DFT results

formula & space group & case & theory & result \\
\hline
MoB4 & Immm, no. 71 & (110) surface plane, 5.1 Å film & PBEsol & N(E) within ~0.2 eV of E_F 0.393 states/eV per atom \\
Ba2SrZrTi2O9 & P-3m1, no. 164 & - & MACE-MPA-0+D3(BJ) (machine-learned potential) & polycrystalline shear modulus in the Voigt-Reuss-Hill approximation 99.86 GPa; VRH-averaged elastic modulus E 249.9 GPa; elastic stiffness c11 303.9 GPa; elastic stiffness c12 100.6 GPa; elastic stiffness c13 99.53 GPa; elastic stiffness c33 299.9 GPa \\
PTaO4 & Cmmm & - & HSE06 & calculated bandgap 0.00 eV \\
ordered Mg0.5Cd0.5Te & P3m1, no. 156 & (11-20) surface plane, 6.9 Å film & PET-OMat-S (machine-learned potential) & surface energy γ 0.24 J m⁻² \\